Q: What does hybrid DFT (HSE06) give for Si on F's site in orthorhombic YF3 in Pnma (on the 4c site with 3 Y + 8 F neighbours at a mean 2.63 Å) (remark: this charge state isn't settled)?
A: The nearest-neighbour distance dNN of Si (neighbour: Y), charge -3 is 2.60 Å, the off-centre displacement of the Si atom at charge -3 is 1.15 Å, the nearest-neighbour distance dNN of Si (neighbour: Y), charge -4 is 2.73 Å, the off-centre displacement of the Si atom at charge -4 is 1.36 Å, the nearest-neighbour distance dNN of Si (neighbour: Y), charge -5 is 2.67 Å and the off-centre displacement of the Si atom at charge -5 is 1.26 Å.